Computed values

When K0.5Ag0.5Nb0.75Sb0.25O3/KNb0.25Sb0.75O3 on KTaO3(001) is calculated with a dielectric-dependent hybrid + SOC (remark: this method failed a lab check: barrier for electrons), the electron barrier from K0.5Ag0.5Nb0.75Sb0.25O3 into KNb0.25Sb0.75O3 is -0.331 eV.
When Xe (110) covered by GeF2 (011) is calculated with r2SCAN+rVV10, the work of separation per unit area is 0.11 J m⁻², the shortest film–substrate distance is 3.42 angstrom and the potential step due to the interface dipole is 0.16 eV.